DFT results

| compound | case | functional | q_Hirshfeld per CH group [e] | Hirshfeld charge on each C atom that bears no H [e] |
|---|---|---|---|---|
| gaseous C4H2 | name: butadiyne | ωB97X-D3(BJ) | 0.04 | -0.04 |